DFT results

Calculations on a (10-10) slab of AgAlO2 [P63/mmc, hexagonal] (terminated by AgO2 over 2 Al, from the bulk band edges) with r2SCAN yield an electron affinity of 3.91 eV.
Calculations on migration of the barium vacancy in BaO6V2 [C222, orthorhombic] (ion charge: 2, path: the easiest) with HSE06 on a learned potential's paths yield a migration barrier of 1.67 eV.
With r²SCAN with HSE06 band edges, we obtain for the Pm_Sr defect in MgN5O2P3Sr [P21/c, monoclinic] (Δμ at the growth limit of lowest defect ΔHf) a formation energy with Fermi level in mid gap of 0.71 eV.
With r2SCAN, we obtain for a randomly substituted solid solution of Hf0.071Ge0.929O2 [P42/mnm, tetragonal] a formation energy of -1.93 eV/atom.
With r2SCAN, we obtain for the V_Ba^{0} defect in BaO4SiZn [P63, hexagonal] (Wyckoff 2b, x = 1/3, y = 2/3, z = 0.03, under barium-rich conditions) a formation energy of 10.11 eV.
With r2SCAN, we obtain for a randomly substituted solid solution of Ta2.25Cr0.75B4 [Immm, orthorhombic] a formation energy of -0.68 eV/atom.
Calculations on the V_Te defect in AgGaTe3Zn [Cm, monoclinic] (Wyckoff position 2a (0.5, 0, 0.73)) with DD-RSH-CAM yield a transition level above valence band (0/-1) of 1.00 eV, a transition level below conduction band (0/-1) of 0.25 eV, a transition level above valence band (-1/-2) of 1.02 eV and a transition level below conduction band (-1/-2) of 0.23 eV.
Calculations on the (0001) surface of HfMn2 [P63/mmc] (ending in half a plane of Mn over Hf) with r2SCAN yield a surface energy of 2.66 J/m2.
Calculations on a (001) slab of Ge2LaNi2 [I4/mmm, tetragonal] (terminated by La over Ge) with r2SCAN yield a work function of 2.28 eV.
With r²SCAN+rVV10, we obtain for CsOsP [P4/nmm, tetragonal] a net spin moment (with spin-orbit coupling) of 0.19 μB per formula unit.
Calculations on the (10-12) surface of InMoO4 [P-3m1] (ending in O over O, from the bulk band edges) with HSE06 yield an ionization potential of 7.43 eV.
With r²SCAN+rVV10 with HSE06 band edges, we obtain for the Sn_In defect in BiInSe3 [R3m, rhombohedral] (Δμ at the growth limit of lowest defect ΔHf) a formation energy with Fermi level in mid gap of 0.20 eV.